{"formula": "(101)-oriented alpha-cristobalite SiO2 with 4.9 Q3 Si-OH surface sites per nm²", "case": "loss peak (mostly the C-H stretch of CH bonded to two C and Ru) in the infrared difference spectrum (after less before, reacting groups only, field normal to the surface, 20 cm-1 line width) of the step O-Ru(C5H5)* + H2O + H2O → O-Ru(OH)* + CpH + H2O (earlier: RuCp2 binds at O-H and loses Cp as CpH), 1.6 nm² supercell", "xc": "r2SCAN+rVV10", "remark": "such values missed their lab check in r2SCAN+rVV10; the product may have lower forms", "ν̃_harm [1/cm]": 3216}